Calculations on ordered Pd-for-Cu substitution (1 per 16 Cu sites) in Cu (space group Fm-3m) (neutral Cu15Pd cell of symmetry Im-3m) with DFT-r2SCAN (remark: good to about 1 Å³) yield a volume difference from the pure host crystal per palladium atom of 4.0 Å3.